First-principles data

With r2SCAN+DMFT at 600 K with a fixed double counting, we obtain for Mn2ZnC (R-3m) (double counting: fixed, bands: r2scan, kelvin: 600) a DMFT magnetic-ion character of the band-edge states (lesser of the two edge values, 0 if there is no gap or a broad band defines it) of 0.00 %.
With r2SCAN+DMFT at 600 K with a fixed double counting, we obtain for Ta₃Nb₂Fe₇ (P3̄m1) (double counting: fixed, bands: r2scan, kelvin: 600) a DMFT magnetic-ion character of the band-edge states (lesser of the two edge values, 0 if there is no gap or a broad band defines it) of 0.00 %.
With PBEsol+DMFT at 600 K with a fixed double counting, we obtain for Ba₃Fe₄Zn₂As₄P₂ (I4mm) a DMFT magnetic-ion character of the band-edge states (lesser of the two edge values, 0 if there is no gap or a broad band defines it) of 0.00 %.
Calculations on pyrite-type NiS2 (Pa-3) (double counting: fixed, bands: r2scan, kelvin: 600) with r2SCAN+DMFT at 600 K with a fixed double counting yield a DMFT magnetic-ion character of the band-edge states (lesser of the two edge values, 0 if there is no gap or a broad band defines it) of 0.00 %.
With PBEsol+DMFT at 600 K with a fixed double counting, we obtain for Nb₃N (Pnma) a DMFT magnetic-ion character of the band-edge states (lesser of the two edge values, 0 if there is no gap or a broad band defines it) of 0.00 %.
With PBEsol+DMFT at 600 K with a fixed double counting, we obtain for Nb2Cr3C4 (R-3m) (double counting: fixed, bands: pbesol, kelvin: 600) a DMFT magnetic-ion character of the band-edge states (lesser of the two edge values, 0 if there is no gap or a broad band defines it) of 0.00 %.
With PBEsol+DMFT at 600 K with a fixed double counting, we obtain for L21 Pd₂TiSn (double counting: fixed, bands: pbesol, kelvin: 600) a DMFT magnetic-ion character of the band-edge states (lesser of the two edge values, 0 if there is no gap or a broad band defines it) of 0.00 %.
With r2SCAN+DMFT at 600 K with a fixed double counting, we obtain for TiPd5Se (P4/mmm) (double counting: fixed, bands: r2scan, kelvin: 600) a DMFT magnetic-ion character of the band-edge states (lesser of the two edge values, 0 if there is no gap or a broad band defines it) of 0.00 %.
With PBEsol+DMFT at 600 K with J = 0.4 eV and a fixed double counting, we obtain for V₂CoC₂ (I4/mmm) (j: 0.4, double counting: fixed, bands: pbesol, kelvin: 600) a DMFT magnetic-ion character of the band-edge states (lesser of the two edge values, 0 if there is no gap or a broad band defines it) of 0.00 %.
Calculations on Fe₃Rh₄In (Im3̄m) (double counting: fixed, bands: r2scan, kelvin: 600) with r2SCAN+DMFT at 600 K with a fixed double counting yield a DMFT magnetic-ion character of the band-edge states (lesser of the two edge values, 0 if there is no gap or a broad band defines it) of 0.00 % and a site-averaged persistent magnetic moment μ_Fe in DMFT of 2.91 μ_B.
With PBEsol+DMFT at 600 K with a fixed double counting, we obtain for Fe7Pt4Ga (Pmmm) (double counting: fixed, bands: pbesol, kelvin: 600) a DMFT magnetic-ion character of the band-edge states (lesser of the two edge values, 0 if there is no gap or a broad band defines it) of 0.00 % and a site-averaged persistent magnetic moment μ_Fe in DMFT of 2.37 μ_B.
With PBEsol+DMFT at 600 K with a fixed double counting, we obtain for Ta₂Mn₃Cu (P6₃/mmc) a DMFT magnetic-ion character of the band-edge states (lesser of the two edge values, 0 if there is no gap or a broad band defines it) of 0.00 %.
Calculations on PdTe₄ (Pmna) with PBEsol+DMFT at 600 K with a fixed double counting yield a DMFT magnetic-ion character of the band-edge states (lesser of the two edge values, 0 if there is no gap or a broad band defines it) of 0.00 %.
Calculations on MnRu₃Ge₆ (Pcc2) (double counting: fixed, bands: r2scan, kelvin: 600) with r2SCAN+DMFT at 600 K with a fixed double counting yield a DMFT magnetic-ion character of the band-edge states (lesser of the two edge values, 0 if there is no gap or a broad band defines it) of 0.00 %.
Calculations on CoZn (P4/nmm) with r2SCAN+DMFT at 600 K with a fixed double counting yield a DMFT magnetic-ion character of the band-edge states (lesser of the two edge values, 0 if there is no gap or a broad band defines it) of 0.00 %.
Calculations on TiFe₃As₄ (Pm) (double counting: fixed, bands: r2scan, kelvin: 600) with r2SCAN+DMFT at 600 K with a fixed double counting yield a DMFT magnetic-ion character of the band-edge states (lesser of the two edge values, 0 if there is no gap or a broad band defines it) of 0.00 %.